DFT results

r2SCAN+rVV10 run on zinc blende AlN with Sc on 66.7% of the cation sites, stress-free, one quasi-random Sc32Al16N48 cell finished: mean Bader charge of Al = 2.47 e, mean Bader charge of Sc = 1.86 e, mean Bader charge of N = -2.07 e
r2SCAN+rVV10 run on NaCl-type Al0.75Sc0.25N with zinc substituting for 4.17% of the cations and oxygen for 4.17% of the anions, fully relaxed, single Al34Sc12Zn2N46O2 SQS finished: mean Bader charge of Al = 2.53 e, mean Bader charge of Sc = 1.90 e, mean Bader charge of Zn = 1.19 e, mean Bader charge of N = -2.34 e, mean Bader charge of O = -1.65 e
r2SCAN+rVV10 run on wurtzite-structure AlN with 16.7% of its cation sites occupied by B, (0001) film, equibiaxial strain -1%, one SQS realization, cell contents Al40B8N48 finished: mean Bader charge of Al = 2.50 e, mean Bader charge of B = 2.20 e, mean Bader charge of N = -2.45 e
r2SCAN+rVV10 run on monoclinic (P21/c) Hf0.5Zr0.5O2 with Al on 3.12% of the cation sites and F on 1.56% of the anion sites, stress-free, one quasi-random Zr16Hf15AlO63F cell finished: mean Bader charge of Al = 2.60 e, mean Bader charge of Hf = 2.72 e, mean Bader charge of Zr = 2.68 e, mean Bader charge of O = -1.36 e, mean Bader charge of F = -0.83 e